Task: estimate the DFT (LDA) result for In<sub>2</sub>AuAgMg<sub>2</sub>Te<sub>6</sub> (P1) (remark: doubtful: it includes the strain energy of another functional's geometry).
Answer: mixing energy relative to MgAgInTe<sub>3</sub> and MgAuInTe<sub>3</sub> in the Cm structure -3.586 meV atom⁻¹